First-principles data

r²SCAN run on Ti8C3N4 (space group R-3m) finished: shear modulus = 181 GPa, Young's modulus E = 439 GPa
r²SCAN run on Ca2Au3In4Si2 (space group Cmmm) finished: shear modulus = 27 GPa, Young's modulus E = 71 GPa
r²SCAN run on rhombohedral Sc₃GaO₆ (space group R3̄), without spin polarization finished: shear modulus = 85.7 GPa, Young's modulus E = 223 GPa
r²SCAN+rVV10 run on monoclinic Ga₅As₃Te₃ (space group Cm) finished: shear modulus = 33 GPa, Young's modulus E = 83 GPa
PBEsol run on tetragonal La₄Bi₃Te (space group I4/mmm) finished: shear modulus = 29 GPa, Young's modulus E = 75 GPa
r²SCAN+U run on monoclinic Li₃FeV₄O₁₂ (space group C2) finished: shear modulus = 40 GPa, Young's modulus E = 104 GPa
r²SCAN+rVV10 run on BaCaMgP2 (space group Cmc21) finished: shear modulus = 33 GPa, Young's modulus E = 80 GPa
r²SCAN run on monoclinic Cd₃Te₂S (space group Cc) finished: shear modulus = 15 GPa, Young's modulus E = 41 GPa
r²SCAN run on cubic Zr₃AlN (space group Pm3̄m) finished: shear modulus = 19 GPa, Young's modulus E = 55 GPa
r²SCAN run on Fe7Ni2 (space group C2/m) finished: shear modulus = 82 GPa, Young's modulus E = 214 GPa
r²SCAN+U run on TiV2O4 (space group Imma) finished: shear modulus = 80 GPa, Young's modulus E = 199 GPa
r²SCAN+U run on NH4Cu(HSeO3)2Cl (space group P212121) finished: shear modulus = 11 GPa, Young's modulus E = 30 GPa